First-principles data

Crystal & Symmetry & System & experiment & Method & Remark & Electron affinity [eV] \\
\hline
tetragonal ordered Mg$_{0.5}$Hg$_{0.5}$SnAs$_2$(001) & I-4 & terminated by a half layer of As, with MgSn beneath, from the bulk band edges & - & HSE06 & - & 4.9 \\
CaHfS3 & Pnma & (001) surface, ending in 2 S over S, from the bulk band edges & - & HSE06 & - & 4.1 \\
tetragonal GdNbO$_4$(001) & I4$_1$/a & terminated by 2 O, with GdNb beneath, from the bulk band edges & - & r2SCAN & - & 3.2 \\
monoclinic Ba$_2$Mn$_2$As$_2$O(001) & C2/m & Ba-terminated, with As beneath, from the bulk band edges & - & HSE06 & - & 1.8 \\
orthorhombic CaFe$_4$O$_6$(130) & Cmcm & terminated by a half layer of CaO, with O beneath, from the bulk band edges & - & r2SCAN+U & - & 2.6 \\
tetragonal CuMg$_2$GaS$_4$(101) & I-42m & terminated by a half layer of Cu, with S beneath, from the bulk band edges & - & r2SCAN & - & 3.4 \\
sulvanite-type Cu3VTe4 & P-43m & (100) surface, ending in half a plane of Cu over 2 Te, from the bulk band edges & - & r2SCAN+rVV10 & - & 3.7 \\
monoclinic Sr$_3$CoRuO$_6$(100) & C2/c & O-terminated, with Sr beneath, from the bulk band edges & - & r2SCAN+U & - & 3.3 \\
BaSrMgAsP & Cmc21 & (100) surface, ending in BaSrMgAsP over BaSrMgAsP, from the bulk band edges & - & HSE06 & - & 2.3 \\
pyrite-type OsS2 & Pa-3 & (111) surface, ending in 3 S over S, from the bulk band edges & - & HSE06 & - & 6.0 \\
orthorhombic CsDyCdTe$_3$(011) & Cmcm & Cd-terminated, with Te beneath, from the bulk band edges & - & HSE06 & 4f levels left out & 2.8 \\
monoclinic SrTeO$_3$·H$_2$O(100) & P2$_1$/c & H-terminated, with O beneath, from the bulk band edges & - & r2SCAN+rVV10 & - & 2.2 \\
Ag2Al2Te3Se & C2 & (110) surface, ending in Se over Al, from the bulk band edges & - & r2SCAN+rVV10 & - & 3.9 \\
monoclinic BaCu(SeO$_3$)$_2$(010) & C2/c & terminated by a half layer of O, with a half layer of O and 2 O beneath, from the bulk band edges & - & r2SCAN & - & 3.7 \\
orthorhombic Sr$_3$BCNCl$_2$(100) & Pnma & Cl-terminated, with Cl beneath, from the bulk band edges & - & HSE06 & - & 2.2 \\
alpha-Tb$_2$Si$_2$O$_7$(001) & - & O-terminated, with 2 O beneath, from the bulk band edges & - & HSE06 & 4f levels left out & 0.9 \\
tetragonal ordered AlSb$_{0.5}$As$_{0.5}$(101) & I-42d & terminated by a half layer of Al, with As beneath, from the bulk band edges & - & HSE06 & - & 4.2 \\
MgO & Fm-3m & (110) surface, ending in half a plane of MgO over MgO, from the bulk band edges & MgO (Fm-3m): electron affinity = 0.85 eV & HSE06 & - & -0.3 \\
AlCl3 (aluminum chloride) & C2/m & (110) slab, terminated by Cl over Cl and Al, from the bulk band edges & - & r2SCAN+rVV10 & - & 3.2 \\
cubic Ru$_2$TiSi(111) & Fm-3m & Ti-terminated, with Ru beneath, from the bulk band edges & - & HSE06 & - & 2.1 \\
tetragonal SrAgSF(102) & P4/nmm & AgF-terminated, with S beneath, from the bulk band edges & - & r2SCAN & - & 3.0 \\
tetragonal Ti$_2$Pd$_2$InBi(211) & I-42d & TiIn-terminated, with Pd and TiIn beneath, from the bulk band edges & - & HSE06 & - & 3.8 \\
MgCrO4 & C2/m & (001) surface, ending in O over Cr, from the bulk band edges & - & HSE06 & - & 5.2 \\
monoclinic VO$_3$(100) & C2/m & VO$_2$-terminated, with O beneath, from the bulk band edges & - & HSE06 & - & 6.3 \\
CaNb2O(P4O13)(P2O7) & C2/m & (11-1) surface, ending in half a plane of O over Ca, from the bulk band edges & - & HSE06 & - & 5.8 \\
monoclinic Tm$_2$OS$_2$(10-2) & P2$_1$/c & S-terminated, with Tm beneath, from the bulk band edges & - & HSE06 & 4f levels left out & 2.6 \\
tetragonal ordered CuGa$_{0.5}$Al$_{0.5}$Se$_2$(101) & I-4 & Cu-terminated, with Se, Cu, Se and Ga beneath, from the bulk band edges & - & r2SCAN & - & 4.1 \\
tysonite-type BiF$_3$(10-10) & - & F-terminated, with BiF, F, F and BiF beneath, from the bulk band edges & - & r2SCAN & - & 2.0 \\
monoclinic Ag$_2$MgSiSe$_3$S(001) & Cm & terminated by a half layer of Ag, with Se beneath, from the bulk band edges & - & r2SCAN & - & 3.7 \\
GdB3O6 & C2/c & (010) surface, ending in 2 B over 2 O, from the bulk band edges & - & HSE06 & - & 1.1 \\
monoclinic Na$_2$Zn(OH)$_4$(001) & P2$_1$/c & terminated by H (out of OH), with O, H, Na, O (out of OH) and Zn beneath, from the bulk band edges & - & r2SCAN & - & 1.4 \\
tetragonal ordered CdGe$_{0.5}$Si$_{0.5}$P$_2$(110) & I-4 & P-terminated, with CdSi beneath, from the bulk band edges & - & r2SCAN & - & 3.9 \\